DFT results

## PbZnCoF6 (P-31c)
r2SCAN+U results
hole mass (in the ab plane): 4.8 m_e
hole mass (along c): 4.0 m_e

## orthorhombic scandium selenide (Sc2Se3) (#71)
DFT-r2SCAN results
hole mass (along a): 0.19 m_e
hole mass (along b): 0.55 m_e
hole mass (along c): 0.67 m_e

## monoclinic barium gold neptunium oxide (BaAuNpO6) (#5)
DFT-r2SCAN results
hole mass (along b): 2.2 m_e
hole mass (normal to the bc plane): 3.5 m_e
hole mass (along c): 10 m_e

## CsCaBr3 (I4/mcm)
r2SCAN+rVV10 results
hole mass (in the ab plane): 2.9 m_e
hole mass (along c): 1.2 m_e

## monoclinic potassium sodium thallium chloride (K2NaTlCl6) (#14)
r2SCAN+rVV10 results
hole mass (at 7° from c): 4.5 m_e
hole mass (along b): 11 m_e
hole mass (at 7° from the normal to the bc plane): 12 m_e

## hexagonal Gd(OH)3 (#176)
DFT-r2SCAN results
hole mass (in the ab plane): 2.6 m_e
hole mass (along c): 0.72 m_e

## monoclinic potassium chromium sulfide (KCr3S5) (#12)
DFT-r2SCAN results
hole mass (at 19° from c): 4.0 m_e
hole mass (along b): 4.4 m_e
hole mass (at 19° from the normal to the bc plane): 13 m_e

## monoclinic cesium cadmium fluoride (Cs2Cd3F8) (#12)
DFT-r2SCAN results
hole mass (along c): 3.8 m_e
hole mass (along b): 18 m_e

## monoclinic sodium yttrium bismuth sulfide (Na3YBi2S6) (#12)
DFT-r2SCAN results
hole mass (at 2° from a): 0.39 m_e
hole mass (along b): 0.81 m_e
hole mass (at 2° from the normal to the ab plane): 2.1 m_e

## monoclinic lithium chromium vanadium oxide (Li3CrV4O8) (#12)
r2SCAN+U results
hole mass (at 21° from the normal to the ab plane): 0.57 m_e
hole mass (along b): 1.4 m_e
hole mass (along [10−1]): 4.7 m_e

## trigonal cesium potassium mercury hydride (Cs3KHg2H8) (#164)
DFT-r2SCAN results
hole mass (in the ab plane): 5.2 m_e
hole mass (along c): 0.68 m_e

## triclinic radium osmium fluoride (RaOs2F12) (#2)
r2SCAN+rVV10 results
hole mass (at 2° from [1−10]): 44 m_e

## monoclinic calcium bismuth manganese oxide (Ca2BiMnO6) (#11)
r2SCAN+U results
hole mass (along c): 1.4 m_e
hole mass (along b): 3.0 m_e
hole mass (normal to the bc plane): 22 m_e

## monoclinic strontium scandium plutonium oxide (Sr2ScPuO6) (#14)
DFT-r2SCAN results
hole mass (at 3° from c): 5.1 m_e
hole mass (at 3° from the normal to the bc plane): 12 m_e
hole mass (along b): 14 m_e

## triclinic C10H9BrN4S (#2)
r2SCAN+rVV10 results
hole mass (at 30° from the normal to the bc plane): 3.8 m_e
hole mass (at 6° from [11−1]): 9.3 m_e

## Na2MgI2Br2 (Cmmm)
r2SCAN+rVV10 results
hole mass (along a): 0.43 m_e
hole mass (along c): 2.4 m_e
hole mass (along b): 42 m_e